{"compound": "2H-MoS2", "space_group": "P63/mmc", "system": "O on S's site next to Se on S's site, 2H polytype, at the measured lattice, charge 0, atom: Se with 3 Mo at 2.51 to 2.54 Å, 5 S at 3.12 to 3.23 Å and 1 O at 3.19 Å, part of the defect", "method": "HSE06 ΔSCF on r²SCAN geometries", "remark": "such values missed their lab check, which had only other elements", "Se 3d core-level binding energy shift relative to substitutional Se on the S site in charge state 0 [eV]": -0.04}